First-principles data

Zr$_4$N$_2$SbS (P-6m2) was studied in DFT (r2SCAN), where its bulk resistivity at room temperature equals 31 μΩ-cm.
TiTa2Mo (F-43m) (on the lattice of TiV2Mo) was studied in DFT-PBEsol, where its bulk resistivity at room temperature equals 12 μΩ-cm.
Within DFT (r2SCAN), intermetallic WPd$_2$Ag (P4/mmm) is found to have a bulk resistivity at room temperature of 11 μΩ-cm.
ordered RuGe$_{0.2}$Si$_{0.8}$ (P4/mmm) was studied in DFT (r2SCAN), where its bulk resistivity at room temperature equals 5 μΩ-cm.
Hf2ZrNbN4 (P3m1) was studied in DFT (r2SCAN), where its bulk resistivity at room temperature equals 57 μΩ-cm.
Within DFT (r2SCAN), Zr4RuRh (P4/mmm) is found to have a bulk resistivity at room temperature of 30 μΩ-cm.
Within DFT (r2SCAN), zirconium vanadium carbide (ZrVC) (C2/m) (lattice parameters set to ZrTiC values) is found to have a bulk resistivity at room temperature of 87 μΩ-cm.
Within DFT-PBEsol, WRuAl2 (I4/mmm) (on the lattice of WRuNi2) is found to have a bulk resistivity at room temperature of 12 μΩ-cm.